First-principles data

At the HSE06 on r²SCAN geometries level, an O atom (bonded to 3 In and 1 Zn; 2.42 Å from the defect) at an O vacancy with one H 4.4 Å away (charge -1; as H on metal; the missing O was bonded to 2 In and 2 Zn; the metals nearest to the vacant site are In at 1.8 Å, In at 2.0 Å, Zn at 2.2 Å, Zn at 3.2 Å and In at 3.5 Å) in amorphous indium zinc oxide with an atomic In:Zn ratio of 2:1 (remark: such values missed their lab check; a learned potential made the glass; the structure isn't a minimum in HSE06; it may ionize in a larger cell; metals trap two of the electrons, and in HSE06 such forms are almost never as stable as charge +1) shows a C_Q (e²qQ/h) of ¹⁷O of 4.06 MHz. According to r2SCAN, the N_O defect in amorphous InGaZnO<sub>4</sub> (charge -1, as a nitride ion, with N bonded to Ga at 1.89 Å, Zn at 1.90 Å, Ga at 1.91 Å, In at 2.20 Å) (remark: a learned potential made the glass) has a harmonic wavenumber of the highest localised defect vibration (host immobilised) of 752 cm^-1 and a Bader charge of that N of -1.61 e.